Calculated properties

## Si2CN4 [Aea2], interstitial Mo, with the pure elements as reservoirs
HSE06 hybrid DFT results
remark: a lower state may be missing; a hybrid suits this metal reservoir poorly; not checked against measurements
formation energy for EF in the middle of the band gap: 2.95 eV
favored charge state for the Fermi level at the gap center: 0.00 e
formation energy (charge +3, Fermi level at VBM): -1.61 eV
formation energy (charge +2, Fermi level at VBM): -0.71 eV
formation energy (charge +1, Fermi level at VBM): 0.74 eV
formation energy (charge 0, Fermi level at VBM): 2.95 eV

## MgAl2O4 spinel [Fd-3m], Ru substitutional on Al, Δμi = 0 for all elements, relative to the elemental phases
r²SCAN with HSE06 band edges results
remark: not checked against measurements
formation energy for EF in the middle of the band gap: 6.51 eV
favored charge state for the Fermi level at the gap center: 0.00 e

## stibnite Sb2S3, interstitial F atom, Δμi = 0 for all elements, relative to the elemental phases
HSE06 hybrid DFT results
remark: a lower state may be missing; not checked against measurements
formation energy for EF in the middle of the band gap: -2.24 eV
favored charge state for the Fermi level at the gap center: -1 e
formation energy (charge +1, Fermi level at VBM): -2.65 eV
formation energy (charge -1, Fermi level at VBM): -1.32 eV

## cubic InAl3As4 [P-43m], Pd substitutional on Al, ordered alloy, chemical potentials referenced to the elemental phases
rev-vdW-DF2 with HSE06 band edges results
remark: not checked against measurements
formation energy for EF in the middle of the band gap: 2.25 eV
favored charge state for the Fermi level at the gap center: -1 e

## cubic MgZn3Se4 [P-43m], Ag substitutional on Mg, ordered alloy, chemical potentials referenced to the elemental phases
HSE06 hybrid DFT results
remark: not checked against measurements
formation energy for EF in the middle of the band gap: 2.84 eV
favored charge state for the Fermi level at the gap center: -1 e
formation energy (charge +1, Fermi level at VBM): 3.36 eV
formation energy (charge 0, Fermi level at VBM): 3.55 eV
formation energy (charge -1, Fermi level at VBM): 4.16 eV

## cubic InAl3P4 [P-43m], Si substitutional on P, ordered alloy, chemical potentials referenced to the elemental phases
rev-vdW-DF2 with HSE06 band edges results
remark: not checked against measurements
formation energy for EF in the middle of the band gap: 2.07 eV
favored charge state for the Fermi level at the gap center: -1 e

## ZnTe, interstitial Ar atom, Δμi = 0 for all elements, relative to the elemental phases
r²SCAN+rVV10 with HSE06 band edges results
remark: a lower state may be missing; not checked against measurements
formation energy for EF in the middle of the band gap: 2.83 eV
favored charge state for the Fermi level at the gap center: 0.00 e

## monoclinic YAl3N4 [Cm], Au substitutional on Y, ordered alloy, chemical potentials referenced to the elemental phases
HSE06 hybrid DFT results
remark: a hybrid suits this metal reservoir poorly; not checked against measurements
formation energy for EF in the middle of the band gap: 6.32 eV
favored charge state for the Fermi level at the gap center: -1 e
formation energy (charge +2, Fermi level at VBM): 4.38 eV
formation energy (charge 0, Fermi level at VBM): 6.62 eV
formation energy (charge -1, Fermi level at VBM): 8.18 eV
formation energy (charge -2, Fermi level at VBM): 10.57 eV

## HfZrO4 [P21], Rh substitutional on Hf, ordered alloy, chemical potentials referenced to the elemental phases
r²SCAN with HSE06 band edges results
remark: not checked against measurements
formation energy for EF in the middle of the band gap: 9.34 eV
favored charge state for the Fermi level at the gap center: -1 e

## triclinic Ge4Se3S [P-1], Au substitutional on Ge, ordered alloy, Wyckoff position 2i, coordination 1 S + 2 Se, d_avg = 2.53 Å, Δμ = 0 relative to the pure elements
HSE06 hybrid DFT results
remark: not checked against measurements
formation energy for EF in the middle of the band gap: 0.64 eV
favored charge state for the Fermi level at the gap center: -1 e
formation energy (charge 0, Fermi level at VBM): 1.20 eV
formation energy (charge -1, Fermi level at VBM): 1.37 eV
formation energy (charge -3, Fermi level at VBM): 3.86 eV

## MgZnSe2 [P-4m2], Si on Zn's site, an ordered alloy, with the pure elements as reservoirs
rev-vdW-DF2 with HSE06 band edges results
remark: not checked against measurements
formation energy for EF in the middle of the band gap: 1.88 eV
favored charge state for the Fermi level at the gap center: 2 e

## zircon-type HfSiO4, interstitial Mn atom, Δμi = 0 for all elements, relative to the elemental phases
HSE06 hybrid DFT results
remark: a lower state may be missing; a hybrid suits this metal reservoir poorly; not checked against measurements
formation energy for EF in the middle of the band gap: 2.50 eV
favored charge state for the Fermi level at the gap center: 2 e
formation energy (charge +4, Fermi level at VBM): -7.24 eV
formation energy (charge +3, Fermi level at VBM): -6.60 eV
formation energy (charge +2, Fermi level at VBM): -4.75 eV
formation energy (charge +1, Fermi level at VBM): -0.38 eV

## Aurivillius-phase SrBi2Ta2O9 [Cmc21], B substitutional on Ta, Δμi = 0 for all elements, relative to the elemental phases
rev-vdW-DF2 with HSE06 band edges results
remark: not checked against measurements
formation energy for EF in the middle of the band gap: 5.51 eV
favored charge state for the Fermi level at the gap center: -2 e

## B-Nb2O5, Pt substitutional on Nb, Δμi = 0 for all elements, relative to the elemental phases
rev-vdW-DF2 with HSE06 band edges results
remark: not checked against measurements
formation energy for EF in the middle of the band gap: 8.68 eV
favored charge state for the Fermi level at the gap center: -1 e

## tetragonal Al2SbAs [P-4m2], Si substitutional on Al, ordered alloy, chemical potentials referenced to the elemental phases
HSE06 hybrid DFT results
remark: not checked against measurements
formation energy for EF in the middle of the band gap: 1.23 eV
favored charge state for the Fermi level at the gap center: 1 e
formation energy (charge +1, Fermi level at VBM): 0.56 eV

## cubic Mg3CdTe4 [P-43m], Au substitutional on Cd, ordered alloy, chemical potentials referenced to the elemental phases
HSE06 hybrid DFT results
remark: not checked against measurements
formation energy for EF in the middle of the band gap: 1.49 eV
favored charge state for the Fermi level at the gap center: -1 e
formation energy (charge 0, Fermi level at VBM): 2.08 eV
formation energy (charge -1, Fermi level at VBM): 2.87 eV

## monoclinic B4C [Cm], interstitial Au atom, Δμi = 0 for all elements, relative to the elemental phases
rev-vdW-DF2 with HSE06 band edges results
remark: a lower state may be missing; not checked against measurements
formation energy for EF in the middle of the band gap: 8.40 eV
favored charge state for the Fermi level at the gap center: 1 e

## fluorite CaF2, Ba substitutional on Ca, Δμi = 0 for all elements, relative to the elemental phases
HSE06 hybrid DFT results
remark: not checked against measurements
formation energy for EF in the middle of the band gap: 1.04 eV
favored charge state for the Fermi level at the gap center: 0.00 e
formation energy (charge 0, Fermi level at VBM): 1.04 eV
formation energy (charge -1, Fermi level at VBM): 10.45 eV

## polar orthorhombic HfO2 [Pca21], Ce substitutional on Hf, Δμi = 0 for all elements, relative to the elemental phases
HSE06 hybrid DFT results
remark: a hybrid suits this metal reservoir poorly; not checked against measurements
formation energy for EF in the middle of the band gap: 0.42 eV
favored charge state for the Fermi level at the gap center: 0.00 e
formation energy (charge 0, Fermi level at VBM): 0.42 eV
formation energy (charge -1, Fermi level at VBM): 3.96 eV
formation energy (charge -2, Fermi level at VBM): 9.90 eV

## galena (PbS) [Fm-3m], interstitial H atom, Δμi = 0 for all elements, relative to the elemental phases
HSE06 hybrid DFT results
remark: not checked against measurements
formation energy for EF in the middle of the band gap: 0.86 eV
favored charge state for the Fermi level at the gap center: 1 e
formation energy (charge +1, Fermi level at VBM): 0.45 eV
formation energy (charge -1, Fermi level at VBM): 1.91 eV

## AlSb, interstitial Li atom, Δμi = 0 for all elements, relative to the elemental phases
HSE06 hybrid DFT results
remark: a lower state may be missing; not checked against measurements
formation energy for EF in the middle of the band gap: -0.22 eV
favored charge state for the Fermi level at the gap center: 1 e
formation energy (charge +1, Fermi level at VBM): -1.10 eV

## rhombohedral Bi3SbTe6 [R-3m], interstitial Cr atom, ordered alloy, chemical potentials referenced to the elemental phases
r²SCAN+rVV10 with HSE06 band edges results
remark: a lower state may be missing; not checked against measurements
formation energy for EF in the middle of the band gap: 0.37 eV
favored charge state for the Fermi level at the gap center: 1 e

## orthorhombic Ta3N5, vanadium substitutional on Ta, Wyckoff position 8f, coordinated by 6 N at 2.09 Å on average, μ_V − μ_V(element) = -1.69 eV and μ_Ta − μ_Ta(element) = -1.68 eV
r²SCAN with HSE06 band edges results
remark: not checked against measurements
formation energy for EF in the middle of the band gap: 1.67 eV

## 3R-MoS2 [R3m], Rh substitutional on Mo, Δμi = 0 for all elements, relative to the elemental phases
r²SCAN+rVV10 with HSE06 band edges results
remark: not checked against measurements
formation energy for EF in the middle of the band gap: 4.07 eV
favored charge state for the Fermi level at the gap center: 0.00 e

## rhombohedral Bi2Se3, Sn substitutional on Bi, Δμi = 0 for all elements, relative to the elemental phases
HSE06 hybrid DFT results
remark: not checked against measurements
formation energy for EF in the middle of the band gap: 0.18 eV
favored charge state for the Fermi level at the gap center: 1 e
formation energy (charge +1, Fermi level at VBM): -0.23 eV
formation energy (charge -1, Fermi level at VBM): 0.82 eV

## luzonite Ga3AlAs4 [P-43m], Na on Ga's site, an ordered alloy, with the pure elements as reservoirs
HSE06 hybrid DFT results
remark: not checked against measurements
formation energy for EF in the middle of the band gap: 2.25 eV
favored charge state for the Fermi level at the gap center: -2 e
formation energy (charge 0, Fermi level at VBM): 2.91 eV
formation energy (charge -1, Fermi level at VBM): 3.26 eV
formation energy (charge -2, Fermi level at VBM): 3.92 eV

## monoclinic As2Se3 [P21/c], Nb substitutional on As, occupying the 4e lattice site, which has 3 selenium nearest neighbours at 2.43 Å on average, with atoms exchanged with the pure elemental phases
HSE06 hybrid DFT results
remark: a hybrid suits this metal reservoir poorly; not checked against measurements
formation energy for EF in the middle of the band gap: -0.26 eV
favored charge state for the Fermi level at the gap center: 0.00 e
formation energy (charge +2, Fermi level at VBM): -1.55 eV
formation energy (charge +1, Fermi level at VBM): -1.14 eV
formation energy (charge 0, Fermi level at VBM): -0.26 eV
formation energy (charge -1, Fermi level at VBM): 1.17 eV

## sphalerite (ZnS), W substitutional on Zn, under the most favourable growth conditions for the dopant, Δμ_W = 0 eV and Δμ_Zn = -0.61 eV relative to the elemental phases
r²SCAN with HSE06 band edges results
remark: not checked against measurements
formation energy for EF in the middle of the band gap: 3.43 eV

## tetragonal InAlP2 [P-4m2], Sb substitutional on Al, Δμi = 0 for all elements, relative to the elemental phases
rev-vdW-DF2 with HSE06 band edges results
remark: not checked against measurements
formation energy for EF in the middle of the band gap: 3.04 eV
favored charge state for the Fermi level at the gap center: 0.00 e

## orthorhombic YF3 [Pnma], Br substitutional on F, Wyckoff site 4c, coordinated by 3 Y and 8 F at an average distance of 2.63 Å, chemical potentials set to those of the pure elements
rev-vdW-DF2 with HSE06 band edges results
remark: not checked against measurements
formation energy for EF in the middle of the band gap: 5.29 eV
favored charge state for the Fermi level at the gap center: 0.00 e

## rhombohedral YOF, Be substitutional on Y, Δμi = 0 for all elements, relative to the elemental phases
r²SCAN with HSE06 band edges results
remark: not checked against measurements
formation energy for EF in the middle of the band gap: 5.34 eV
favored charge state for the Fermi level at the gap center: -1 e

## cubic Al8SbAs7 [F-43m], Pb substitutional on Al, ordered alloy, 16e site, CN = 4 (As), mean bond 2.48 Å, μi set to the pure elemental phases
rev-vdW-DF2 with HSE06 band edges results
remark: not checked against measurements
formation energy for EF in the middle of the band gap: 1.88 eV
favored charge state for the Fermi level at the gap center: 1 e